crystal & space group & case & functional & remark & result \\
\hline
NH$_3$* + O* -> NH$_2$* + OH* on Ru (0001) & - & - & optB88-vdW//rev-vdW-DF2 & the same calculation in rev-vdW-DF2 missed its lab check & activation barrier from the separately adsorbed reactants 1.14 eV \\
rearranged form of amorphous SiO2 with F & - & one impact of a neutral 5 eV Cl atom, incident along the normal, aimed at a point 0.1 Å from the highest Si atom, on a line that passes 0.89 Å from F 0.8 Å above the top and 0.10 Å from Si 0.4 Å below the top, slab at 0 K, depths below the host's highest atom, negative above it & r2SCAN molecular dynamics & one trajectory, not a mean; a learned potential made the glass & kinetic energy of the slab (at 1.3 fs) 0.00 eV; kinetic energy of the slab (at 13.3 fs) 0.01 eV; kinetic energy of the slab (at 25.4 fs) 0.03 eV; kinetic energy of the slab (at 35.2 fs) 0.70 eV; kinetic energy of the slab (at 42.4 fs) 2.00 eV; kinetic energy of the slab (at 70.4 fs) 2.18 eV \\
solid Cu$_2$O & Pn-3m & etch reaction 1/2 Cu2O(s) + HCOOH(g) → Cu(HCOO)(g) + 0.5 H2O(g) & r2SCAN+rVV10 & - & overall reaction energy per atom removed 2.65 eV \\
wurtzite ZnO & - & P$_\text{O}$ defect, charge 0, spin 1/2, about C1 symmetry, nucleus: O with 4 Zn at 1.96 to 1.98 Å, 3.3 Å from the atom with the most spin & hybrid DFT (HSE06) & - & isotropic ¹⁷O hyperfine coupling a -11.0 MHz; axial ¹⁷O hyperfine coupling b (A∥ = a + 2b) -4.83 MHz; quadrupole coupling eQVzz/h of ¹⁷O -0.77 MHz; field-gradient asymmetry η 0.51; net spin on the atom (in its Voronoi cell) 0.028 electrons; net s spin on the atom (in its PAW sphere) 0.001 electrons \\
amorphous Al2O3 with 7.2 OH per nm² & - & reaction O-[C3H9Si]* + MoO2Cl2 → O-MoOCl2(O[C3H9Si])* at a full inhibitor layer of (dimethylamino)trimethylsilane (bound by SiMe3(NMe2) + H* → SiC3H9* + C2H7N; 2.7 per nm²), 1.11 nm² cell, gas at 10 Pa & transition-state theory on rev-vdW-DF2//r2SCAN+rVV10 & not checked against measurements; one patch of a glass that a learned potential made; the product can fall back, so it assumes a further step that takes 1 s; the slab has a lower form; with estimated vibrations & log10 of the net rate per site in s⁻¹, ignoring competing reactions (250 °C) -8.3; log10 of the net rate per site in s⁻¹, ignoring competing reactions (400 °C) -6.9; log10 of the net rate per site in s⁻¹, ignoring competing reactions (550 °C) -7.9 \\
gaseous SiH3(OH)⁺ & - & doublet, cation of: silanol & ωB97X-D3(BJ) & - & zero-point energy 0.930 eV; lowest harmonic wavenumber 368 cm-1; highest harmonic wavenumber 3854 cm-1 \\
bare W(110) vs. a-HfO$_2$ (6.7 OH/nm²) & - & initial uptake of MoO2Cl2 after the inhibitor acetylacetone (enol) (100 Pa; a layer with a one-molecule gap in each cell wherever it stays), gas-phase precursor at a pressure of 10 Pa & transition-state theory on optB88-vdW//r2SCAN+rVV10 (no better than guessing on published processes) & r2SCAN+rVV10 missed its lab check on sticking probabilities; first steps on ideal surfaces, not a film's selectivity; one patch of a glass that a learned potential made; this approach missed its lab check on selectivity; uptake on HfO2 is rough; uptake on W(110) may be too high & log10 of the uptake rate on W(110) over that on HfO2 (250 °C) 0.0 \\
amorphous InGaZnO$_4$ & - & O atom (of a hydroxyl; neighbours Ga at 1.98 Å (which has 5 O), In at 2.20 Å (6 O), Zn at 2.30 Å (5 O); H at 0.969 Å; 0.97 Å from the defect) at interstitial H (charge +1; as a hydroxyl; nearest metals Zn at 2.5 Å, Ga at 2.5 Å, In at 2.6 Å, Zn at 2.6 Å and In at 2.9 Å), broadened by 1 eV, energy scale aligned to the experimental peak of ZnO & r2SCAN with a full core hole & such values missed their lab check; a learned potential made the glass; includes a lasting rearrangement of the glass & onset of the O K-edge absorption (where the cross-section reaches 0.25 Mb) 533.48 eV; centroid of the O K-edge absorption (over 528 to 548 eV) 539.37 eV; peak energy of the O K-edge absorption (1st of 2 peaks) 536.2 eV; peak energy of the O K-edge absorption (2nd of 2 peaks) 539.2 eV \\